First-principles data

Formula & Space group & Method & Frequency of the lowest Γ-point optical mode (negative values denote imaginary frequencies) [cm-1] \\
\hline
Pd6Cu5Ge & Cmmm & PET-OMAD-S (machine-learned potential) & 25.73 \\
Y2CoAl & P4/mmm & PET-OMat-S (machine-learned potential) & 102.5 \\
tetragonal Ag$_8$Ga & I4/mmm, tetragonal & SevenNet-l3i5 (machine-learned potential) & 67.24 \\
monoclinic HgSn$_3$SbP & P2$_1$/m, monoclinic & SevenNet-l3i5 (machine-learned potential) & 13.19 \\
BiGaO3 & Pmc21 & DFT-PBEsol & 44.20 \\
tetragonal HfTiAg$_2$ & P4mm, tetragonal & PET-OMAD-S (machine-learned potential) & 120.1 \\
monoclinic La$_3$Ru$_2$Cu$_4$ & C2/m, monoclinic & MACE-MPA-0 (machine-learned potential) & 37.09 \\
trigonal La$_3$Bi$_2$Te & P$\bar{3}$m1, trigonal & MACE-MPA-0 (machine-learned potential) & 57.82 \\
monoclinic Mg$_3$SeTe$_2$ & Cc, monoclinic & DFT-PBEsol & 39.62 \\
MgPbS2 & C2/m & DFT-PBEsol & 39.06 \\
monoclinic Nb$_4$Au & C2/m, monoclinic & DFT-PBEsol & 59.77 \\
Cu2CdSiSSe3 & Cm & DFT-PBEsol & 46.42 \\